Calculated properties

With PBEsol, we obtain for rhenium diffusion along the (11-21)[1-100] symmetric tilt grain boundary in hexagonal close-packed ruthenium (remark: the same calculation in r2SCAN missed its lab check) an energy of the substitutional Re above the most stable state of Re there of 0.00 eV and an energy of the pair of substitutional Re and a vacancy on Ru sites above the most stable state of Re there of 2.05 eV.